First-principles data

[r²SCAN molecular dynamics] a-SiO2 with 2.1 OSi(CH3)3 and 2.1 OH per nm², one impact of a neutral 25 eV Ar atom, normal impact, in-plane distance from the aim point 1.65 Å for H (height 1.5 Å) and 0.92 Å for O (depth 1.2 Å), sample at 0 K, depths referenced to the topmost host atom, negative outward (remark: one trajectory, not a mean; a learned potential made the glass): distance from the projectile to the nearest atom at 1.2 fs = 3.00 Å, distance from the projectile to the nearest atom at 7.1 fs = 2.49 Å, distance from the projectile to the nearest atom at 13 fs = 2.08 Å, distance from the projectile to the nearest atom at 19 fs = 1.85 Å, distance from the projectile to the nearest atom at 25 fs = 1.97 Å, distance from the projectile to the nearest atom at 31.1 fs = 2.18 Å